Within r2SCAN, Nb4N5 (I-4m2) is found to have a shear modulus of 200 GPa and a Young's modulus of 497 GPa.

Bi3Ba7O2 (I4/mmm) was studied in r2SCAN+rVV10, where its density equals 6.44 g/cm³, its energy above competing phases equals 17 meV/atom, its cohesive energy equals 4.14 eV/atom and its states at Fermi level equals 0.38 per eV per atom.

Bi2LaKO5 (Pnma) was studied in r2SCAN, where its energy of formation equals -2.0 eV/atom.

Within r2SCAN, Zr2VAl3 (R-3m) is found to have a net moment of 0.0 μB/atom.

Within r2SCAN, V4Mg5O9 (P-31m) is found to have an energy of formation of -2.6 eV/atom.

Within r2SCAN, the (1 1 1) surface of TaZnMgLaO6 (P42/n) is found to have a surface energy of 1.4 J/m2.

Within r2SCAN, W2NbB (P42/n) is found to have an energy of formation of -0.2 eV/atom.

Within r2SCAN, Y2NaOF5 (P3m1) is found to have a density of 4.26 g/cm³, an energy above competing phases of 77 meV/atom and a cohesive energy of 5.84 eV/atom.